Simulation summary

## the reaction Al(N(CH3)2)3Cl* → Al(N(CH3)2)2Cl* + N(CH3)2* on Al/Cu-terminated θ-CuAl2(101)
rev-vdW-DF2 results
remark: the surface itself rearranges; the barrier may be too low, as DFT didn't follow the whole path
Al-N bond length in the transition state (breaking bond): 2.84 angstrom
transition-state imaginary-mode wavenumber with immobile slab atoms, sign dropped: 66 cm⁻¹
net Bader charge on the adsorbate in the activated complex: -1.18 e
ZPE difference between transition state and initial state: -0.04 eV